Computed values

[hybrid DFT (HSE06)] NbIrSr2O6 [P21/m]: calculated E_g^dir = 1.89 eV
[DFT (r2SCAN)] Li2Si2O5 (lithium disilicate) [P1]: formation energy from the elements = -2.8 eV per atom; vs experiment: Li2Si2O5 (phase not stated): formation enthalpy = -602.5 kcal/mol (298 K)